First-principles data

rhombohedral Hf2Zr2CN3 in R3m, No. 160, O substituting for N (next to 6 Zr), 1-in-12 replacement / r²SCAN+rVV10 (remark: doubtful: it includes the strain energy of another functional's geometry) / substitutional energy -1.7 eV
trigonal HfZrTiN3 in P3m1, No. 156, W substituting for Ti, 1-in-4 replacement / TPSS (remark: doubtful: it includes the strain energy of another functional's geometry) / substitutional energy 3.4 eV
rhombohedral Ge3Sn3N8 in R-3m, No. 166, Al substituting for Sn, 1-in-6 replacement / r²SCAN (remark: doubtful) / substitutional energy -2.1 eV
rhombohedral GeBi2Te4 in R-3m, No. 166, Pb substituting for Bi, 1-in-8 replacement / rev-vdW-DF2 / substitutional energy 0.1 eV
In5AlAs6 in P1, Pb substituting for In (site 2 of 5), 1 in 10 / GGA-PBE (remark: doubtful) / substitutional energy 1.0 eV
tetragonal PtAl2 in I4/mmm, No. 139, Ag substituting for Pt, +1% biaxial strain in the (001) plane, 1/8 doping / PET-OMat-S (machine-learned potential) / substitutional energy 2.5 eV
tetragonal Ti4O5 in I4/m, No. 87, N substituting for O (5-fold site), 1-in-20 replacement / r²SCAN / substitutional energy 1.5 eV
tetragonal TaRu2Al in P4/mmm, No. 123, Pt substituting for Ru, 1-in-16 replacement / revPBE (remark: doubtful: it includes the strain energy of another functional's geometry) / substitutional energy 0.4 eV
orthorhombic W2MoSi6 in Fmmm, No. 69, As substituting for Si (next to 1 Mo, 5 Si and 4 W), 1-in-18 replacement / GGA-PBE (remark: doubtful: it includes the strain energy of another functional's geometry) / substitutional energy 1.2 eV
C in Ia-3, B substituting for C, 1 in 32 / SCAN (remark: doubtful: it includes the strain energy of another functional's geometry) / substitutional energy 1.5 eV
rhombohedral GeSi7 in R3, No. 146, Ga substituting for Ge, 1-in-4 replacement / GGA-PBEsol / substitutional energy 0.2 eV
SiO2 in P1, Sb substituting for Si (site 3 of 4), 1 in 8 / r²SCAN (remark: doubtful: it includes the strain energy of another functional's geometry) / substitutional energy 6.4 eV
triclinic MoTe4Br in P-1, No. 2, Sb substituting for Te (site 1 of 4), 1-in-16 replacement / PBE+D3(BJ) / substitutional energy 0.7 eV
TiMoS2Te2 in P-6m2, Br substituting for S, 1 in 8 / rev-vdW-DF2 / substitutional energy 1.2 eV
tetragonal CaNiZnP2 in I-4m2, No. 119, Ag substituting for Ni, 1-in-5 replacement / r²SCAN (remark: doubtful: it includes the strain energy of another functional's geometry) / substitutional energy 0.9 eV
WC-type NbN in P-6m2, P substituting for N, under -0.5% of biaxial strain in the (0001) plane, 1 in 27 / r²SCAN / substitutional energy 3.1 eV
In3B2AlSb6 in P2, Si substituting for Sb (next to 1 B), 1 in 12 / r²SCAN / substitutional energy 0.6 eV
chalcopyrite CuGaS2 in I-42d, No. 122, Pb substituting for Cu, 1-in-8 replacement / GGA-PBE (remark: doubtful: it includes the strain energy of another functional's geometry) / substitutional energy 2.4 eV
trigonal TaGeSi in P3_212, No. 153, vanadium substituting for Ta, 1-in-9 replacement / PET-MAD-S 1.6 (machine-learned potential) / substitutional energy 0.2 eV
trigonal WMoSSe3 in P3m1, No. 156, P substituting for Se (site 3 of 3), -2% biaxial strain in the (0001) plane, 1/12 doping / GGA-PBE (remark: doubtful: it includes the strain energy of another functional's geometry) / substitutional energy 1.2 eV
B20 CoGe, Ga substituting for Ge, 1-in-16 replacement / GGA-PBEsol / substitutional energy -0.1 eV
monoclinic HfTaNb4N6 in Pm, No. 6, C substituting for N (next to 1 Hf, 3 Nb and 2 Ta), 1-in-12 replacement / MACE-MPA-0 (machine-learned potential) / substitutional energy 1.5 eV
tetragonal MgIn2S4 in I4_1/amd, No. 141, Na substituting for Mg, 1-in-4 replacement / GGA-PBE (remark: doubtful: it includes the strain energy of another functional's geometry) / substitutional energy 2.0 eV
orthorhombic Al4P3As in Amm2, No. 38, Hg substituting for Al (next to 4 P), -1.2% biaxial strain in the (001) plane, 1/16 doping / LDA / substitutional energy 2.2 eV
cubic YCu2Er in Fm-3m, No. 225, Zn substituting for Cu, 1-in-16 replacement / SevenNet-0 (machine-learned potential) / substitutional energy -0.1 eV
Sn3SSe5 in P3m1, Cl substituting for S, 1 in 4 / PBE+D3(BJ) (remark: doubtful) / substitutional energy -0.5 eV
rhombohedral Zr3S2Se4 in R3, No. 146, Br substituting for S (site 2 of 2), 1-in-8 replacement / r²SCAN+D3(BJ)-ATM (remark: doubtful) / substitutional energy 0.1 eV
tetragonal Mg4SiGe in P4/mmm, No. 123, Li substituting for Mg, 1-in-16 replacement / GGA-PBEsol (remark: doubtful: it includes the strain energy of another functional's geometry) / substitutional energy 0.1 eV
Nb2AlC MAX phase, Ge substituting for Al, 1-in-8 replacement / MACE-MPA-0 (machine-learned potential) / substitutional energy 0.2 eV
4H-SiC in P63mc, Ga substituting for Si (site 2 of 2), 1 in 16 / GGA-PBEsol / substitutional energy 2.7 eV
Cs2HgS2 in P21/c, Al substituting for Hg, 1 in 6 / GGA-PBEsol / substitutional energy 0.7 eV
monoclinic Ba2ZnSb2 in C2/c, No. 15, Cd substituting for Zn, 1-in-6 replacement / GGA-PBE (remark: doubtful: it includes the strain energy of another functional's geometry) / substitutional energy 0.0 eV